compound  case  theory  remark  reaction energy for uptake of the ligand [eV]
(01-12) surface of α-AlF3 at its hexacoordinate site  reaction Al(C2H5)2* + F* + C2H6(g) → Al(C2H5)3* + HF(g) at a top Al atom (originally bonded to 6 F), 1.92 nm² supercell  HSE06-D3(BJ)//r2SCAN+rVV10  not checked against measurements; a state may be metastable  3.09